Simulation summary

With transition-state theory on rev-vdW-DF2//r2SCAN+rVV10 (no better than guessing on published processes), we obtain for the initial uptake of HfI4 after the inhibitor 3-hexyne (100 Pa; a layer with a one-molecule gap in each cell wherever it stays) on Cu(111) (clean) vs. a-SiO<sub>2</sub> (4.1 OH nm⁻²) (under 10 Pa of precursor) (remark: this method missed its lab check on sticking probabilities; first steps on ideal surfaces, not a film's selectivity; one patch of a glass that a learned potential made; the reference surface relaxed to a lower form; the slab has a lower form; this approach missed its lab check on selectivity; uptake on Cu(111) may be too high) a lg of the substrate-to-substrate uptake rate ratio, Cu(111) divided by SiO<sub>2</sub>, T = 150 °C of 0.0, a lg of the substrate-to-substrate uptake rate ratio, Cu(111) divided by SiO<sub>2</sub>, T = 250 °C of 0.0 and a lg of the substrate-to-substrate uptake rate ratio, Cu(111) divided by SiO<sub>2</sub>, T = 350 °C of -0.8.